First-principles data

The (010) surface of Mg2Zn2S3Te in Cm (6.0 Å film) was studied in r²SCAN, where its specific surface energy equals 0.47 J m-2.
A 2D slab of SnBiSbTe4 in P2/m (1 layer thick) was studied in r2SCAN+rVV10, where its ionization potential (IP) equals 5.04 eV.
A neutral Ag vacancy (VAg) (next to 11 Ag and 1 Cr) in CrAg8 in I4/mmm (27-atom simulation cell, Cr-rich chemical potentials) was studied in MACE-MPA-0 (machine-learned potential), where its ΔEf equals 0.94 eV.
CsRbAu2O2 in Immm was studied in optB88-vdW, where its polycrystalline shear modulus in the Voigt-Reuss-Hill approximation equals 13.58 GPa, its polycrystalline Young's modulus (Hill) equals 36.11 GPa, its Γ-point frequency of the computational cell's topmost phonon branch equals 510.7 cm-1, its Voigt-Reuss-Hill Poisson ratio ν_VRH equals 0.330, its polycrystalline longitudinal elastic wave velocity vl equals 2.729 km s⁻¹ and its vt (polycrystal) equals 1.376 km s⁻¹.
Within DFT-LDA, the (11-20) surface of Pb2STe in R3m (12.8 Å film) (remark: doubtful: it includes the strain energy of another functional's geometry) is found to have a specific surface energy of 0.37 J m-2.
A K dopant on a Sr site (KSr) in SrH2O2 in Pnma (1/8 substitution) was studied in rSCAN, where its total magnetic moment per cell equals 1 μB and its maximum spin magnetic moment on a single atom equals 0.199 μB.
A Hg dopant on a B site (HgB) (site 1 of 5) in MgB7 (magnesium heptaboride) in Imma (1/28 substitution) was studied in LDA+SOC, where its energy of substitution equals 6.88 eV.
Within r2SCAN+rVV10, SnGeSe2S in P21 is found to have a reciprocal of the direction-averaged inverse hole effective mass of 0.760 m_e and a mixing energy relative to SnGeSe3 and SnGeS3 in the P21/c structure of 5.382 meV/atom.
A neutral Cu interstitial defect (Cu_i) in Y3Sc5N8 in C2/m (32-atom supercell) was studied in SG4, where its theoretical energy separation between the highest filled and lowest empty states equals 0.000 eV.
A Ca dopant on a Mg site (CaMg) in Mg2Pt3Si in R-3m (1/8 substitution) was studied in PET-OMat-S (machine-learned potential), where its energy of substitution equals -0.52 eV.
Within r²SCAN, Ti3MnPd4(110) surface in P4/mmm (8.7 Å thin film) is found to have an electron work function of 4.38 eV.
Within r2SCAN+rVV10, the (010) surface of Au2Ag6Sb in Immm (4.3 Å film) is found to have a D(E) averaged from about 0.2 eV below to about 0.2 eV above EF of 0.335 states/eV per atom.
Within GGA-PBEsol, Ca2Pd6Ge3(10-10) surface in P-62m (6.3 Å thin film) is found to have a theoretical electronic band gap of 0.00 eV.
Within GGA-PBEsol, CoPt5 in P-62m is found to have a D(E) averaged from about 0.2 eV below to about 0.2 eV above EF of 1.418 states/eV per atom, a spin polarization around the Fermi energy of -39.21 %, a polycrystalline shear modulus in the Voigt-Reuss-Hill approximation of 73.68 GPa, a polycrystalline Young's modulus (Hill) of 202.6 GPa, a second-order elastic constant C11 of 403.1 GPa and a second-order elastic constant C12 of 200.0 GPa.
Within HSE, SrCuAs in I41md (remark: doubtful) is found to have a theoretical largest Eg near the Fermi energy of 0.726 eV and a theoretical energy separation between the highest filled and lowest empty states of 0.726 eV.
LaPd2GeSb(110) surface in P4/nmm (4.5 Å thin film) was studied in mBEEF (remark: doubtful: it includes the strain energy of another functional's geometry), where its specific surface energy equals 0.97 J m-2.
A Mg dopant on a Bi site (MgBi) (12-fold site) in In5Sn2Bi5 in C2/m (1/15 substitution) was studied in GGA-PBEsol, where its D(E) averaged from about 0.4 eV below to about 0.4 eV above EF equals 0.511 states/eV per atom.
A Zn dopant on an Al site (ZnAl) (site 1 of 2) in Ga4Al2N3P3 in P2 (1/8 substitution) was studied in GGA-PBEsol (remark: doubtful), where its energy of substitution equals 1.55 eV.
A neutral native Ca interstitial (Ca_i) in CaLaPt4Sn2 in P-6m2 (32-atom simulation cell, with respect to the elemental phases) was studied in r²SCAN, where its ΔEf equals 0.57 eV.
Au4C6Se3S3 in P1 was studied in PBEsol+D3(BJ) (remark: doubtful: it includes the strain energy of another functional's geometry), where its mixing energy relative to Au2C3S3 and Au2C3Se3 in the P-1 structure equals 4.354 meV/atom.
A neutral Cu interstitial defect (Cu_i) in Ni3TeO6-type Mn2FeWO6 (40-atom supercell) was studied in HISS, where its total magnetic moment per cell equals 15 μB and its maximum spin magnetic moment on a single atom equals 4.333 μB.
Within OFR2, an In dopant on a Ga site (InGa) in CuGa4Al in I4/mcm (12.5% In-doped) is found to have a D(E) averaged from about 0.4 eV below to about 0.4 eV above EF of 0.317 states/eV per atom.
Within r²SCAN, a neutral In vacancy (VIn) (6-fold site) in Ba2In2O5 (barium indium oxide) in Pmm2 (36-atom supercell) is found to have a total magnetic moment per cell of 3 μB and a maximum spin magnetic moment on a single atom of 0.596 μB.
A Ni dopant on a Zn site (NiZn) (site 2 of 3) in 6H-zinc(II) sulfide (1/18 substitution) was studied in r2SCAN+rVV10, where its total magnetic moment per cell equals 2 μB and its maximum spin magnetic moment on a single atom equals 1.365 μB.